First-principles data

Q: What does DFT-PBEsol give for a neutral vacant Se site (Va_Se) (next to 1 Bi and 2 Sb) in a sheet of BiSbSe2Te (20 atoms per supercell) (remark: doubtful)?
A: The ionisation energy is 5.0 eV.

Task: estimate the DFT-HSE06 result for the (11-20) CsRb3IrCuC4 surface [No. 156] (slab thickness = 10.9 Å).
Answer: ionisation energy 2.2 eV

Q: What does DFT-PBE give for the (0001) surface of hexagonal diamond (carbon) (H-terminated 18.7 Å slab)?
A: The ionisation energy is 3.1 eV.

Task: estimate the PW91 result for the (010) surface of CoP2 (cobalt diphosphide) [No. 14] (slab thickness = 11.1 Å).
Answer: ionisation energy 5.2 eV